Relaxed structures from a DFT study of Te on Sb's site at the Sb core of the 90° Shockley partial in GaSb (F-43m)

They can include metastable forms and reference structures, such as a clean host or a free molecule. Learned potentials proposed many of the starting structures, and made any amorphous part.

The defect in the dipole's cell (Ga288Sb287Te, charge -2, net moment 1 μB), relaxed in r2SCAN:
576
Lattice="21.2393 -21.3152 0.0118 23.7565 21.3152 -0.032 0 0 17.3492" pbc="T T T"
Sb 22.115 -18.217 0.011
Ga 24.587 -17.314 0.008
Sb 24.484 -14.656 0.003
Ga 19.457 -13.775 0.006
Sb 11.875 -11.135 0.01
Sb 19.434 -11.11 0.003
Ga 21.944 -10.22 0
Sb 21.982 -7.56 0.002
Ga 24.49 -6.661 -0.003
Ga 31.922 -6.698 -0.003
Ga 9.309 -6.63 0.01
Sb 31.991 -4.059 0.005
Sb 39.23 -4.114 0.018
Sb 9.221 -3.963 0.014
Sb 24.609 -4.004 0
Ga 4.16 -3.107 0.012
Ga 19.658 -3.121 -0.003
Ga 27.116 -3.097 -0.005
Sb 20.006 -0.472 -0.002
Sb 41.374 -0.49 -0.013
Sb 27.399 -0.445 -0.005
Ga 38.852 0.33 0.045
Ga 1.254 0.442 0.035
Sb 38.302 2.975 -0.007
Sb 22.844 3.095 -0.005
Sb 30.384 3.09 -0.004
Sb 15.512 3.231 -0.006
Ga 32.994 3.901 0.029
Ga 17.992 4.049 -0.005
Ga 25.367 4.002 -0.001
Ga 40.787 3.972 -0.023
Sb 33.064 6.592 0.004
Sb 18.065 6.68 -0.007
Sb 25.495 6.661 -0.008
Ga 28.017 7.547 -0.002
Ga 35.608 7.472 -0.014
Ga 20.55 7.558 -0.012
Sb 20.578 10.203 -0.011
Sb 28.061 10.21 -0.01
Ga 15.613 11.051 0
Ga 23.065 11.102 -0.017
Ga 30.581 11.092 -0.001
Sb 15.59 13.682 0.024
Sb 23.032 13.755 -0.019
Sb 30.56 13.763 -0.014
Ga 18.063 14.573 -0.005
Ga 25.522 14.651 -0.02
Sb 25.424 17.307 -0.025
Ga 20.419 18.17 -0.016
Ga 34.474 -3.216 0.053
Sb 34.942 -0.629 0.115
Sb 3.794 -0.45 0.097
Ga 8.607 0.428 0.072
Ga 14.946 0.672 0.339
Ga 12.658 0.662 1.338
Sb 13.232 -3.872 1.997
Sb 11.872 3.154 2.018
Sb 28.19 -14.618 2.147
Sb 30.632 -11.086 2.133
Ga 33.133 -10.264 2.146
Sb 33.129 -7.639 2.147
Ga 13.177 -6.564 2.087
Ga 15.861 -3.056 2.138
Sb 37.52 -0.554 2.123
Sb 31.095 -0.481 2.109
Ga 42.553 0.451 2.144
Ga 7.028 4.057 2.117
Ga 14.282 4.148 2.126
Sb 36.879 6.527 2.149
Ga 9.416 7.601 2.088
Sb 21.678 17.278 2.146
Ga 24.141 18.188 2.144
Sb 18.366 -18.217 2.169
Ga 20.853 -17.31 2.175
Sb 20.741 -14.655 2.17
Ga 15.642 -13.821 2.174
Ga 23.234 -13.764 2.167
Sb 15.647 -11.129 2.165
Sb 23.199 -11.108 2.165
Ga 10.624 -10.184 2.181
Ga 18.169 -10.224 2.175
Ga 25.688 -10.204 2.165
Sb 25.72 -7.553 2.163
Sb 10.639 -7.481 2.172
Sb 18.212 -7.549 2.182
Ga 35.599 -6.753 2.212
Ga 20.74 -6.669 2.174
Ga 28.215 -6.666 2.152
Sb 35.605 -4.127 2.249
Sb 5.467 -3.971 2.19
Sb 20.866 -4.006 2.183
Sb 28.318 -4.014 2.153
Ga 23.393 -3.102 2.171
Ga 30.812 -3.128 2.162
Ga 38.043 -3.132 2.17
Ga 7.973 -3.025 2.226
Sb 16.409 -0.439 2.24
Sb 23.677 -0.449 2.186
Ga 18.901 0.435 2.2
Ga 5.098 0.457 2.249
Ga 26.204 0.465 2.166
Sb 34.281 2.956 2.194
Sb 4.594 3.099 2.166
Sb 19.142 3.091 2.166
Sb 26.603 3.108 2.17
Ga 36.922 3.806 2.153
Ga 21.638 3.991 2.168
Ga 29.17 3.984 2.184
Sb 21.76 6.647 2.159
Sb 29.277 6.653 2.168
Sb 14.348 6.759 2.157
Ga 31.829 7.498 2.19
Ga 16.845 7.559 2.16
Ga 24.259 7.555 2.161
Sb 16.857 10.189 2.164
Sb 24.306 10.214 2.156
Sb 31.864 10.194 2.166
Ga 19.338 11.075 2.161
Ga 26.81 11.115 2.157
Sb 19.306 13.714 2.163
Sb 26.794 13.777 2.153
Ga 21.775 14.63 2.151
Ga 29.302 14.679 2.158
Sb 23.814 20.846 2.158
Ga 33.67 0.316 2.268
Sb 7.688 -0.359 2.412
Sb 12.667 -0.385 3.868
Ga 12.084 -2.982 4.221
Ga 38.853 0.415 4.187
Ga 10.668 4.113 4.217
Sb 10.654 6.742 4.242
Sb 22.118 -18.209 4.347
Ga 24.594 -17.309 4.347
Sb 16.972 -14.663 4.337
Sb 24.477 -14.659 4.338
Ga 19.478 -13.769 4.34
Ga 26.955 -13.765 4.33
Sb 11.882 -11.128 4.344
Sb 19.449 -11.108 4.337
Sb 26.91 -11.119 4.328
Ga 14.392 -10.177 4.322
Ga 21.956 -10.22 4.335
Ga 29.392 -10.241 4.31
Sb 21.996 -7.561 4.335
Sb 29.393 -7.61 4.32
Sb 14.412 -7.48 4.297
Ga 31.89 -6.818 4.312
Ga 24.499 -6.658 4.331
Ga 16.958 -6.62 4.349
Ga 9.395 -6.51 4.35
Sb 31.907 -4.205 4.306
Sb 39.239 -4.07 4.33
Sb 24.623 -4.003 4.33
Ga 4.129 -3.116 4.346
Ga 19.621 -3.097 4.349
Ga 27.13 -3.102 4.322
Sb 27.412 -0.453 4.321
Sb 41.38 -0.47 4.306
Ga 29.93 0.412 4.282
Ga 1.266 0.455 4.337
Sb 30.433 3.048 4.344
Sb 15.427 3.098 4.271
Sb 22.852 3.098 4.338
Sb 38.335 3.05 4.313
Sb 8.202 3.229 4.321
Ga 17.916 3.974 4.326
Ga 25.375 4.008 4.335
Ga 40.832 3.99 4.304
Sb 18.033 6.627 4.324
Sb 25.506 6.671 4.328
Ga 20.523 7.521 4.326
Ga 35.627 7.482 4.318
Ga 13.127 7.609 4.325
Ga 28.029 7.57 4.327
Sb 13.123 10.231 4.325
Sb 20.565 10.171 4.323
Sb 28.086 10.24 4.323
Ga 15.623 11.052 4.333
Ga 23.049 11.087 4.324
Ga 30.613 11.141 4.324
Sb 15.609 13.678 4.344
Sb 23.022 13.741 4.32
Sb 30.625 13.83 4.319
Ga 18.068 14.605 4.328
Ga 25.509 14.64 4.319
Sb 25.405 17.295 4.315
Ga 20.439 18.188 4.314
Sb 17.047 -3.947 4.361
Sb 9.421 -3.797 4.355
Ga 34.34 -3.282 4.421
Sb 3.775 -0.457 4.353
Sb 19.964 -0.449 4.434
Ga 15.151 0.424 4.388
Ga 22.504 0.448 4.385
Ga 33.071 3.844 4.386
Sb 33.093 6.556 4.367
Ga 8.795 0.663 4.687
Sb 33.902 -0.683 4.81
Ga 11.076 0.653 5.692
Sb 31.284 -0.627 6.293
Sb 37.786 -0.491 6.398
Sb 11.815 3.145 6.366
Ga 9.425 7.582 6.433
Sb 18.362 -18.213 6.518
Ga 20.854 -17.315 6.52
Sb 20.74 -14.656 6.515
Sb 28.185 -14.61 6.516
Ga 15.699 -13.762 6.503
Ga 23.234 -13.769 6.512
Sb 15.675 -11.088 6.489
Sb 23.195 -11.111 6.508
Sb 30.635 -11.096 6.476
Ga 10.626 -10.185 6.512
Ga 18.195 -10.208 6.504
Ga 25.685 -10.212 6.496
Ga 33.122 -10.235 6.505
Sb 25.713 -7.562 6.501
Sb 33.121 -7.61 6.506
Sb 10.638 -7.485 6.516
Sb 18.234 -7.545 6.499
Ga 35.616 -6.793 6.526
Ga 20.759 -6.665 6.503
Ga 28.208 -6.687 6.491
Ga 13.173 -6.566 6.488
Sb 35.594 -4.169 6.548
Sb 5.44 -4.002 6.505
Sb 20.887 -4.008 6.5
Sb 28.293 -4.043 6.494
Sb 13.22 -3.873 6.477
Ga 30.785 -3.212 6.455
Ga 37.996 -3.159 6.476
Ga 7.934 -3.053 6.504
Ga 23.416 -3.105 6.502
Sb 23.757 -0.457 6.52
Ga 26.272 0.466 6.504
Ga 42.576 0.456 6.474
Sb 4.588 3.113 6.51
Sb 19.112 3.082 6.502
Sb 26.616 3.114 6.499
Ga 14.299 4.01 6.457
Ga 21.621 3.98 6.498
Ga 29.173 3.995 6.481
Ga 37.046 3.959 6.499
Ga 7.034 4.069 6.518
Sb 21.751 6.639 6.496
Sb 36.948 6.632 6.489
Sb 14.325 6.66 6.476
Sb 29.278 6.662 6.493
Ga 16.816 7.522 6.489
Ga 24.251 7.546 6.492
Ga 31.823 7.522 6.502
Sb 16.847 10.161 6.495
Sb 24.301 10.204 6.491
Sb 31.862 10.21 6.494
Ga 19.33 11.056 6.488
Ga 26.804 11.101 6.489
Sb 19.311 13.699 6.481
Sb 26.781 13.761 6.486
Ga 21.777 14.634 6.488
Ga 29.286 14.656 6.48
Sb 21.686 17.287 6.483
Ga 24.151 18.2 6.489
Sb 23.865 20.865 6.498
Ga 15.812 -3.015 6.554
Sb 7.345 -0.436 6.611
Ga 18.66 0.442 6.59
Ga 4.865 0.451 6.562
Sb 34.524 3.025 6.563
Sb 16.06 -0.354 6.74
Ga 35.317 0.447 6.729
Sb 11.076 -0.416 8.199
Ga 11.717 -3.01 8.547
Ga 29.415 -10.198 8.645
Sb 14.448 -7.53 8.635
Sb 39.235 -4.107 8.622
Sb 27.552 -0.452 8.618
Sb 41.41 -0.476 8.647
Ga 30.146 0.439 8.556
Ga 38.915 0.406 8.584
Sb 30.466 3.088 8.626
Ga 10.681 4.092 8.554
Sb 10.644 6.72 8.602
Ga 13.127 7.571 8.641
Sb 13.122 10.2 8.65
Ga 18.07 14.571 8.641
Ga 20.427 18.175 8.646
Sb 22.115 -18.212 8.697
Ga 24.589 -17.311 8.69
Sb 16.967 -14.656 8.682
Sb 24.485 -14.653 8.682
Ga 19.475 -13.763 8.686
Ga 26.952 -13.716 8.673
Sb 11.883 -11.117 8.686
Sb 19.444 -11.098 8.681
Sb 26.923 -11.073 8.669
Ga 14.406 -10.21 8.663
Ga 21.954 -10.212 8.677
Sb 21.993 -7.551 8.679
Sb 29.439 -7.554 8.66
Ga 16.987 -6.657 8.672
Ga 24.502 -6.655 8.673
Ga 31.933 -6.69 8.674
Ga 9.311 -6.629 8.685
Sb 9.221 -3.963 8.69
Sb 17.11 -3.994 8.667
Sb 24.628 -3.996 8.676
Sb 31.984 -4.043 8.664
Ga 4.162 -3.105 8.693
Ga 19.663 -3.116 8.674
Ga 27.143 -3.092 8.663
Sb 20.013 -0.468 8.675
Ga 1.264 0.449 8.741
Ga 22.531 0.446 8.665
Sb 38.341 3.037 8.672
Sb 8.264 3.109 8.656
Sb 22.845 3.096 8.666
Sb 15.509 3.231 8.668
Ga 33.08 3.887 8.679
Ga 25.368 4.004 8.659
Ga 40.834 3.995 8.668
Ga 17.987 4.052 8.668
Sb 33.095 6.587 8.66
Sb 18.062 6.683 8.663
Sb 25.494 6.662 8.662
Ga 28.015 7.549 8.657
Ga 35.63 7.497 8.658
Ga 20.547 7.559 8.662
Sb 20.578 10.203 8.661
Sb 28.061 10.212 8.659
Ga 15.62 11.031 8.664
Ga 23.064 11.104 8.659
Ga 30.58 11.099 8.659
Sb 15.605 13.658 8.678
Sb 23.034 13.756 8.658
Sb 30.559 13.767 8.655
Ga 25.523 14.654 8.658
Sb 25.427 17.309 8.657
Ga 34.496 -3.278 8.763
Sb 3.8 -0.448 8.789
Ga 8.605 0.429 8.751
Ga 14.94 0.672 9.015
Sb 35.039 -0.696 9.138
Ga 12.655 0.662 10.015
Sb 37.617 -0.663 10.617
Sb 13.233 -3.871 10.673
Sb 11.871 3.153 10.693
Sb 28.189 -14.617 10.824
Ga 23.234 -13.762 10.848
Sb 15.647 -11.129 10.843
Sb 23.202 -11.105 10.843
Sb 30.628 -11.085 10.813
Ga 33.122 -10.258 10.831
Ga 25.693 -10.198 10.842
Sb 33.115 -7.629 10.84
Sb 10.64 -7.479 10.848
Sb 25.729 -7.546 10.841
Ga 20.744 -6.667 10.849
Ga 28.226 -6.656 10.83
Ga 13.178 -6.562 10.765
Sb 28.331 -4.002 10.835
Ga 38.039 -3.271 10.807
Ga 15.861 -3.055 10.813
Ga 23.407 -3.099 10.843
Ga 30.833 -3.131 10.841
Sb 31.122 -0.479 10.832
Sb 23.733 -0.449 10.838
Ga 26.29 0.456 10.794
Sb 4.596 3.1 10.846
Sb 19.141 3.095 10.838
Sb 26.617 3.106 10.817
Ga 36.919 3.81 10.839
Ga 21.637 3.995 10.838
Ga 29.178 3.977 10.805
Ga 7.029 4.058 10.795
Ga 14.28 4.147 10.801
Sb 36.876 6.531 10.826
Sb 21.759 6.651 10.833
Sb 29.282 6.65 10.815
Sb 14.348 6.757 10.832
Ga 31.825 7.52 10.826
Ga 9.415 7.601 10.767
Ga 16.846 7.554 10.834
Ga 24.258 7.556 10.831
Sb 16.859 10.182 10.836
Sb 24.306 10.214 10.83
Sb 31.862 10.209 10.823
Ga 19.336 11.077 10.829
Ga 26.811 11.112 10.828
Sb 19.303 13.718 10.824
Sb 26.794 13.774 10.829
Ga 21.772 14.631 10.825
Ga 29.302 14.677 10.832
Sb 21.669 17.281 10.818
Ga 24.133 18.191 10.821
Sb 23.78 20.847 10.848
Sb 18.365 -18.217 10.867
Ga 20.856 -17.31 10.865
Sb 20.74 -14.655 10.854
Ga 15.644 -13.823 10.852
Ga 10.626 -10.181 10.858
Ga 18.17 -10.224 10.852
Sb 18.215 -7.548 10.858
Ga 35.616 -6.86 10.884
Sb 35.619 -4.248 10.919
Sb 5.468 -3.973 10.868
Sb 20.875 -4.003 10.857
Ga 7.974 -3.026 10.904
Sb 16.408 -0.438 10.912
Ga 18.899 0.439 10.871
Ga 42.503 0.445 10.853
Ga 5.103 0.457 10.936
Sb 34.257 3.004 10.914
Ga 33.602 0.403 11.028
Sb 7.691 -0.36 11.092
Sb 12.669 -0.386 12.543
Ga 12.085 -2.983 12.896
Sb 15.431 3.097 12.945
Ga 10.669 4.11 12.893
Sb 10.654 6.738 12.917
Sb 22.125 -18.21 13.028
Ga 24.599 -17.303 13.025
Sb 16.939 -14.7 13.019
Sb 24.484 -14.651 13.015
Ga 19.453 -13.79 13.02
Ga 26.962 -13.749 13.007
Sb 11.88 -11.134 13.022
Sb 19.437 -11.124 13.014
Sb 26.925 -11.098 13.006
Ga 14.388 -10.183 13.001
Ga 21.947 -10.228 13.012
Ga 29.408 -10.206 12.989
Sb 21.994 -7.566 13.01
Sb 29.424 -7.563 13.001
Sb 14.412 -7.485 12.973
Ga 24.499 -6.656 13.007
Ga 31.919 -6.721 13.01
Ga 16.956 -6.623 13.024
Ga 9.395 -6.511 13.026
Sb 31.953 -4.078 13.022
Sb 39.236 -4.096 13.01
Sb 24.631 -4 13.006
Sb 17.048 -3.949 13.034
Sb 9.422 -3.799 13.03
Ga 4.123 -3.12 13.022
Ga 19.621 -3.097 13.019
Ga 27.141 -3.093 13.006
Sb 3.763 -0.461 13.029
Sb 41.218 -0.491 12.964
Sb 27.433 -0.442 12.996
Ga 38.589 0.318 13.032
Ga 1.249 0.45 13.017
Ga 22.521 0.446 13.032
Ga 29.944 0.477 12.994
Sb 38.266 2.988 13.005
Sb 22.857 3.097 13.002
Sb 30.388 3.108 13.007
Sb 8.204 3.226 12.997
Ga 40.785 3.947 12.996
Ga 17.918 3.977 13.001
Ga 25.383 4.002 12.993
Sb 18.034 6.63 13.003
Sb 33.061 6.628 13.018
Sb 25.509 6.666 12.993
Ga 20.523 7.528 13.001
Ga 35.617 7.473 13.002
Ga 13.126 7.604 12.999
Ga 28.033 7.56 12.989
Sb 13.121 10.225 13
Sb 20.561 10.18 12.998
Sb 28.087 10.232 12.991
Ga 15.628 11.021 13.014
Ga 23.048 11.087 12.998
Ga 30.612 11.138 12.994
Sb 15.617 13.639 13.035
Sb 23.017 13.741 12.996
Sb 30.626 13.827 12.992
Ga 18.067 14.584 12.998
Ga 25.505 14.637 12.994
Sb 25.397 17.292 12.991
Ga 20.424 18.185 12.985
Ga 34.441 -3.299 13.082
Sb 19.975 -0.449 13.094
Ga 15.153 0.423 13.062
Ga 32.978 3.955 13.055
Te 34.799 -0.645 13.155
Ga 8.802 0.661 13.364
Ga 11.081 0.653 14.368
Sb 11.818 3.144 15.041
Ga 42.482 0.425 15.132
Ga 14.303 4.007 15.131
Sb 14.329 6.656 15.148
Ga 9.425 7.581 15.105
Sb 18.345 -18.232 15.192
Ga 20.84 -17.324 15.191
Sb 20.732 -14.665 15.189
Sb 28.187 -14.61 15.189
Ga 15.63 -13.834 15.182
Ga 23.229 -13.77 15.185
Sb 15.642 -11.14 15.163
Sb 23.196 -11.11 15.182
Sb 30.634 -11.097 15.15
Ga 10.623 -10.188 15.189
Ga 18.167 -10.24 15.178
Ga 25.688 -10.202 15.171
Ga 33.118 -10.237 15.175
Sb 18.219 -7.568 15.173
Sb 33.118 -7.612 15.182
Sb 10.638 -7.488 15.191
Sb 25.722 -7.549 15.176
Ga 35.611 -6.806 15.2
Ga 20.745 -6.679 15.175
Ga 28.218 -6.655 15.171
Ga 13.171 -6.568 15.162
Sb 35.633 -4.192 15.243
Sb 5.44 -4.008 15.178
Sb 20.877 -4.018 15.171
Sb 28.321 -4.002 15.18
Sb 13.221 -3.874 15.151
Ga 38.058 -3.191 15.195
Ga 7.933 -3.056 15.177
Ga 23.405 -3.111 15.172
Ga 30.82 -3.121 15.196
Ga 15.813 -3.015 15.226
Sb 23.735 -0.461 15.181
Sb 31.101 -0.475 15.164
Ga 4.869 0.449 15.229
Ga 26.24 0.471 15.165
Sb 34.236 2.968 15.198
Sb 4.594 3.111 15.183
Sb 19.118 3.082 15.175
Sb 26.596 3.116 15.174
Ga 36.891 3.781 15.189
Ga 21.629 3.979 15.168
Ga 29.143 4.009 15.179
Ga 7.038 4.069 15.191
Sb 36.868 6.51 15.17
Sb 21.754 6.639 15.168
Sb 29.267 6.672 15.171
Ga 16.818 7.521 15.172
Ga 24.258 7.54 15.165
Ga 31.808 7.539 15.189
Sb 16.847 10.16 15.186
Sb 24.302 10.2 15.164
Sb 31.854 10.22 15.173
Ga 19.328 11.063 15.168
Ga 26.807 11.092 15.162
Sb 19.299 13.707 15.169
Sb 26.781 13.753 15.158
Ga 21.767 14.634 15.163
Ga 29.286 14.648 15.156
Sb 21.669 17.287 15.16
Ga 24.135 18.199 15.16
Sb 23.805 20.859 15.155
Sb 37.571 -0.616 15.298
Sb 7.347 -0.439 15.281
Ga 18.668 0.441 15.256
Sb 16.066 -0.354 15.411
Ga 33.635 0.332 15.358
Sb 11.078 -0.416 16.873
Ga 11.718 -3.011 17.221
Ga 10.682 4.091 17.228
Ga 26.95 -13.718 17.345
Sb 26.92 -11.077 17.342
Ga 14.396 -10.223 17.335
Ga 29.411 -10.201 17.318
Sb 29.431 -7.559 17.333
Sb 14.444 -7.539 17.307
Ga 16.981 -6.663 17.344
Sb 17.106 -3.999 17.339
Ga 22.521 0.446 17.336
Ga 29.913 0.459 17.313
Sb 8.267 3.108 17.328
Sb 10.646 6.719 17.274
Ga 13.129 7.567 17.311
Sb 13.125 10.194 17.315
Sb 16.947 -14.678 17.353
